[PBEsol + spin-orbit coupling] HfTiN2 [P4/mmm, #123]: high-energy cut-off of the phonon spectrum = 81 meV
[PBEsol on HSE06 bands + spin-orbit coupling] wurtzite zinc telluride, hole carriers: high-energy cut-off of the phonon spectrum = 26 meV
[DFT (r2SCAN)] Ni2Ga3 [P-3m1, #164]: high-energy cut-off of the phonon spectrum = 35 meV
[DFT (r2SCAN)] Ca4Cu3Zn [Pmm2, #25]: high-energy cut-off of the phonon spectrum = 24 meV
[PBEsol + spin-orbit coupling] SrYSn6 [P4/mmm, #123]: high-energy cut-off of the phonon spectrum = 20 meV
[DFT (r2SCAN)] Sc2MgIr4In [P4/mmm, #123]: high-energy cut-off of the phonon spectrum = 43 meV
[DFT (r2SCAN)] LaMg6Zn6 [Immm, #71]: high-energy cut-off of the phonon spectrum = 38 meV
[PBEsol on HSE06 bands] SnGe3O8 [Immm, #71], electron carriers: high-energy cut-off of the phonon spectrum = 103 meV
[DFT (r2SCAN)] Heusler LiNi2Sn: high-energy cut-off of the phonon spectrum = 50 meV
[DFT (r2SCAN)] LaRu3B2 [P6/mmm]: high-energy cut-off of the phonon spectrum = 83 meV
[PBEsol + spin-orbit coupling] PaAs [Fm-3m, #225]: high-energy cut-off of the phonon spectrum = 27 meV
[PBEsol on HSE06 bands] AgCd2GaSe4 [I-42m, #121], electron carriers: high-energy cut-off of the phonon spectrum = 32 meV
[DFT (r2SCAN)] Pd6ScO8 [Fm-3m, #225]: high-energy cut-off of the phonon spectrum = 80 meV
[DFT (r2SCAN)] Ti7TaN8 [Fm-3m, #225]: high-energy cut-off of the phonon spectrum = 78 meV
[DFT (r2SCAN)] gamma-brass Ni2Zn11: high-energy cut-off of the phonon spectrum = 31 meV
[PBEsol on HSE06 bands] MgO2 [Pa-3], holes (remark: The power factor isn't converged with the carriers' mesh of wavevectors; At their thermal speed the carriers would travel less than 0.5 nm between collisions, so transport in bands, which the calculation assumes, doesn't hold): high-energy cut-off of the phonon spectrum = 109 meV
[PBEsol + spin-orbit coupling] Ca2Pt2Cd [Immm]: high-energy cut-off of the phonon spectrum = 29 meV
[DFT (r2SCAN)] La8As4PS3 [R-3m, #166]: high-energy cut-off of the phonon spectrum = 30 meV
[PBEsol + spin-orbit coupling] SrLaPt2As2 [P-3m1, #164]: high-energy cut-off of the phonon spectrum = 29 meV
[PBEsol + spin-orbit coupling] YbCuAl [P-62m, #189]: high-energy cut-off of the phonon spectrum = 39 meV
[DFT (r2SCAN)] Sc2Rh5ZnB2 [P4/mbm]: high-energy cut-off of the phonon spectrum = 78 meV
[DFT (r2SCAN)] Ca2YAg3 [P4/mmm, #123]: high-energy cut-off of the phonon spectrum = 24 meV
[PBEsol + spin-orbit coupling] L12 LaPb3 [Pm-3m]: high-energy cut-off of the phonon spectrum = 15 meV
[PBEsol + spin-orbit coupling] La2IrPt3Al4 [P-4m2]: high-energy cut-off of the phonon spectrum = 46 meV
[DFT (r2SCAN)] Ta2CrB2 [P4/mbm, #127]: high-energy cut-off of the phonon spectrum = 86 meV
[DFT (r2SCAN)] Hf3Se2 [I4/mmm]: high-energy cut-off of the phonon spectrum = 26 meV
[DFT (r2SCAN)] HfTi2N3 [Immm, #71]: high-energy cut-off of the phonon spectrum = 83 meV
[PBEsol on HSE06 bands + spin-orbit coupling] Zn2TeSe [P-4m2], electrons: high-energy cut-off of the phonon spectrum = 29 meV
[DFT (r2SCAN)] alpha-zirconium: high-energy cut-off of the phonon spectrum = 26 meV
[PBEsol + spin-orbit coupling] NiZnSb [F-43m]: high-energy cut-off of the phonon spectrum = 28 meV
[DFT (r2SCAN)] Ti3Mn2Ag [P4/mmm]: high-energy cut-off of the phonon spectrum = 44 meV
[DFT (r2SCAN)] SrPdGe3 [I4mm, #107]: high-energy cut-off of the phonon spectrum = 28 meV